Task: estimate the r2SCAN result for copper titanate (P-1, No. 2).
Answer: formation energy from the elements -2.25 eV atom⁻¹

Task: estimate the PBEsol result for MoBeSi (010) (Fdd2, No. 43).
Answer: surface formation energy 2.27 J/m^2

Task: estimate the r2SCAN result for Zr6N5 (C2/m).
Answer: Fermi-surface variation of the superconducting energy gap Δ calculated with r2SCAN 69 %, clean-limit coherence length 74 nm, r2SCAN London penetration depth λL in the clean limit 60 nm, λep⟨(ħω)²⟩ with the r²SCAN functional 914 meV² and ω_log (r2SCAN) 28.7 meV

Task: estimate the HSE06 result for ordered Zr0.25Ti0.75O2 (Pc, No. 7).
Answer: formation energy from the elements -3.27 eV atom⁻¹

Task: estimate the r²SCAN+rVV10 result for Tl2SrTiS4 (P21212, No. 18).
Answer: shear modulus 9 GPa and Young's modulus E 26 GPa

Task: estimate the r2SCAN result for ZnGe(BO3)2 (R-3, No. 148) (temperature: 300, grain: 20).
Answer: lattice thermal conductivity along [001] at 300 K obtained by solving the BTE with r2SCAN force constants 8.77 W/m·K

Task: estimate the r²SCAN+rVV10 result for BeGeN2 (Pmc21).
Answer: lattice thermal conductivity along the most conductive direction at 300 K (BTE, r2SCAN) 134.73 W/m·K

Task: estimate the HSE06 result for Cu3GeTa2NbO11 (C2/c, No. 15) (temperature: 300).
Answer: lattice thermal conductivity along the most conductive direction at 300 K from the Boltzmann transport equation with HSE06 2.84 W/m·K, directionally averaged lattice thermal conductivity κL of the isotopically pure crystal at 300 K from the HSE06 phonon BTE 2.13 W/m·K, relative contribution of four-phonon processes to the scattering of heat-carrying modes at 300 K, from the Boltzmann transport equation with HSE06 22.0 %, cutoff MFP giving half of the total lattice thermal conductivity at 300 K by the BTE with the HSE06 hybrid functional 5.5 nm, lattice thermal conductivity along the a axis at 300 K from the Boltzmann transport equation with HSE06 1.84 W/m·K and b-axis lattice thermal conductivity at 300 K (HSE06, phonon BTE) 1.67 W/m·K

Task: estimate the r²SCAN+rVV10 result for PbMo3Te3 (Imma, No. 74).
Answer: volumetric mass density 7.54 g cm⁻³, ΔE vs. competing phases 97 meV/atom and atomization energy per atom 4.28 eV atom⁻¹

Q: What does r2SCAN give for TaWNi2B2 (P21/m, No. 11)?
A: The atomic volume is 10.5 Å³ per atom.

Q: What does r2SCAN give for Sm3Si6N11 (P4bm)?
A: The volumetric mass density is 5.29 g cm⁻³ and the ΔE vs. competing phases is -51 meV/atom.

Task: estimate the r2SCAN result for Zr4BeB7 (P-6m2, No. 187).
Answer: atomic volume 10.6 Å³ per atom